crystal	space group	functional	magnetic moment [μB per atom]
AgAlSeS	Pna2$_{1}$	r2SCAN+rVV10	0.00
Zr$_{3}$O$_{3}$N$_{2}$	Cmcm	DFT-r2SCAN	0.00
Pb₃BiIr₄O₁₄	Pmma, No. 51	DFT-r2SCAN	0.00
gadolinium monotelluride	Fm-3m	DFT-r2SCAN	0.00
Na$_{2}$Lu$_{4}$Si$_{7}$CP$_{2}$N$_{16}$	Cm	DFT-r2SCAN	0.00
Sr$_{3}$TiO$_{5}$	P4/ncc	DFT-r2SCAN	0.00
Ti$_{9}$Pt$_{2}$C$_{8}$	I4/mmm	DFT-r2SCAN	0.00
Zn$_{2}$CrO$_{4}$	P4$_{1}$22	DFT-r2SCAN	0.29
LiCaY3GeS4	Cm	HSEsol	0.00
Sr$_{6}$Fe$_{4}$O$_{13}$	Cmmm	r2SCAN+U	0.00
YWN$_{3}$	Iba2	DFT-r2SCAN	0.00
Tl$_{3}$Mg$_{2}$Nb$_{3}$O$_{14}$	R-3m	DFT-r2SCAN	0.00
Mn3MoO6	R-3	r2SCAN+U	0.50
cadmium sulfide	C2/m	r2SCAN+rVV10	0.00
Ti$_{2}$Ge$_{3}$As	Cmcm	DFT-r2SCAN	0.00
ordered Ge$_{0.75}$Si$_{0.25}$O$_{2}$	Cmmm	DFT-r2SCAN	0.00